amorphous InGaO_x (In/Ga = 1/5), Ga atom (bonded to 5 O; 3.97 Å from the defect) at an O vacancy with one H 2.8 Å away (charge -1; as H on metal; the missing O was bonded to 3 Ga; the metals nearest to the vacant site are Ga at 1.5 Å, Ga at 1.7 Å, Ga at 2.2 Å, Ga at 3.2 Å and Ga at 3.3 Å) by LAK on r2SCAN geometries (remark: such values missed their lab check; a learned potential made the glass; metals trap two of the electrons, and in HSE06 such forms are almost never as stable as charge +1) → ⁷¹Ga quadrupole coupling constant (C_Q) 13.0 MHz